Task: estimate the DFT-r2SCAN result for the neutral S vacancy in orthorhombic Ca25NiS24 [Immm, #71] (S-rich).
Answer: energy of formation 5.03 eV

Q: What does DFT-r2SCAN give for tetragonal Ba18Hf8NiO36 [I4/mmm, #139]?
A: The mean atomic volume is 16.4 Å^3/atom.

Q: What does PET-MAD, on structures that it relaxed and DFT didn't give for the orthorhombic Ba4OZn (310) surface [Cmcm, #63] (remark: on (310), next to Ba)?
A: The dissociative adsorption barrier of gas-phase NH3 (MLIP, on MLIP-relaxed structures) is 0.31 eV, the activation energy for NH3* dissociation (ML potential energies and geometries) is 0.92 eV and the ETS for NH3 dissociation (relaxed and evaluated with an ML potential) is 0.31 eV.

Q: What does DFT-r2SCAN give for Ni3GaN [Pm-3m]?
A: The mean atomic volume is 10.6 Å^3/atom.

Task: estimate the DFT-r2SCAN result for ScTi3Sn7SbO16 [P2/m].
Answer: formation energy from the elements -2.22 eV per atom

Q: What does DFT-r2SCAN give for rhombohedral Ga2N3Ti5 [R-3m, #166]?
A: The modulus of rigidity (G) is 123 GPa and the Young's modulus (Y) is 301 GPa.

Q: What does HSE06+D3 give for monoclinic ordered WSiSe0.5S3.5 [Pc, #7]?
A: The net magnetic moment μ is 0.00 μ_B/atom.

Task: estimate the DFT-r2SCAN result for ScPt5Si [P4/mmm].
Answer: crystallographic density Dx 15.89 g/cm3, decomposition energy (negative if stable) -26 meV atom⁻¹, energy of cohesion 6.32 eV per atom and density of states at the Fermi level 0.31 per eV per atom

Q: What does DFT-r2SCAN give for the monoclinic Hf6N9Ra2 (100) surface [P21/c, #14]?
A: The surface energy σ is 0.23 J/m2.

Task: estimate the r2SCAN (on a learned potential's structures, which DFT didn't relax again where its forces were small, with any size correction from that potential's own relaxations) result for cubic NiO [Fm-3m, #225].
Answer: diffusion barrier of oxygen vacancies along the easiest route 2.98 eV

Q: What does the study of doping limits (r2SCAN+rVV10, against HSE06's band edges) give for monoclinic AsBiSe3 [P21/c, #14]?
A: The EC − EF at the n-type doping limit is 0.26 eV.

Q: What does DFT-HSE06 give for triclinic Ag24Al6F48GdIn [P1, #1]?
A: The theoretical smallest direct band-gap energy Eg,dir is 2.83 eV.

Task: estimate the DFT-PBEsol result for orthorhombic Cr23Fe2Mo3Zn2 [Amm2, #38].
Answer: theoretical band gap 0.00 eV

Task: estimate the r2SCAN+U+rVV10 result for the monoclinic ClFeO5 (100) surface [C2/c, #15].
Answer: surface energy σ 0.21 J/m2

Q: What does DFT-r2SCAN give for the monoclinic Al2GaP3 (010) surface [Cc, #9]?
A: The surface energy σ is 0.96 J/m2.

Task: estimate the DFT-r2SCAN result for the (31-2) surface of Ag2CuVO4 [Cc].
Answer: surface energy σ 0.51 J/m2